According to revTPSS, hexagonal ScTiCuAl₃ [No. 187] (2 + 2 superlattice) has a N(E) within ~0.4 eV of E_F of 0.597 states/eV per atom.
At the PET-OMat-S (machine-learned potential) level, MgZnPN3 [Cm] (1 + 1 superlattice) shows a formation energy per atom of -0.72 eV/atom.